Compound  Symmetry  Functional  Heat of formation [eV per atom]
CoAu₂AgIn  P3m1  PBEsol  0.15